Computed values

gas-phase dissociation Ni(EtCp)H → Ni(EtCp) + H; r2SCAN-D4//ωB97X-D3(BJ) (remark: not checked against measurements); bond cleavage energy at 0 K 3.20 eV
gas-phase dissociation Si(iBu)F2 → SiF2 + iBu; r2SCAN-D4//ωB97X-D3(BJ) (remark: not checked against measurements); bond cleavage energy at 0 K 1.78 eV
gas-phase dissociation Si(iBu)Cl3 → SiCl3 + iBu; B2GP-PLYP-D3(BJ)//ωB97X-D3(BJ) (remark: not checked against measurements); bond cleavage energy at 0 K 3.84 eV
homolytic cleavage of the Ru–O bond in gaseous RuO; ωB97M-V//ωB97X-D3(BJ) (remark: not checked against measurements; an atom's spin-orbit lowering may be too small); bond cleavage energy at 0 K 4.66 eV